First-principles data

r²SCAN predicts that SrHf4S8 in R-3m, rhombohedral has a colour CIELAB (L*) of 49, a colour CIELAB (a*) of 2, a colour CIELAB (b*) of -20 and a colour CIELAB (C*) of 20.

r2SCAN+rVV10 gives AgSbCl6 in C2/m, monoclinic an electron mass within layers of 1.6 m_e, an electron density of states mass of 3.5 m_e, an effective density of conduction states at 300 K of 1.7e+20 per cm³, a distance to the next conduction band of 2.97 eV, a hole mass of 1.6 m_e and a hole mass within layers of 1.2 m_e.

r²SCAN gives Sr3MgIn3 in C2/m, monoclinic an elastic constant (C44) of 23.5 GPa, an elastic constant (C55) of 16.9 GPa, an elastic constant (C66) of 21.1 GPa, an elastic constant (C15) of -1.7 GPa, an elastic constant (C25) of 0.2 GPa and an elastic constant (C35) of 0.4 GPa.

r²SCAN predicts that the 121Sb Mössbauer spectrum of ZrPd4Sb in Cmmm, orthorhombic has an isomer shift against InSb (Sb) of 2.40 mm/s, a quadrupole coupling (Sb) of -2.77 mm/s, a field gradient Vzz (Sb) of 6.32 ×10²¹ V/m² and a field gradient's asymmetry (Sb) of 0.53.

r2SCAN+U predicts that MnV3(PO4)4 in Pm, monoclinic has an elastic constant (C44) of 57.8 GPa, an elastic constant (C55) of 42.3 GPa, an elastic constant (C66) of 33.0 GPa, an elastic constant (C15) of -3.2 GPa, an elastic constant (C25) of -2.6 GPa and an elastic constant (C35) of 4.3 GPa.

r²SCAN predicts that Au8Zn2Sn in C2/m, monoclinic has a field gradient Vzz (Zn) of -4.38 ×10²¹ V/m², a field gradient's asymmetry (Zn) of 0.67, a quadrupole coupling size (Zn) of 12.9 MHz, a highest NQR line (Zn) of 3.61 MHz, a field gradient Vzz (Sn) of 18.1 ×10²¹ V/m² and a field gradient's asymmetry (Sn) of 0.56.

r²SCAN gives LaMg4In2 in P4_2/mnm, tetragonal a resistivity times mean free path along worst axis of 20.6 ×10⁻¹⁶ Ω m².

HSE06 predicts that Li2EuGeSe3S in Cm, monoclinic has a calculated least direct gap of 1.96 eV.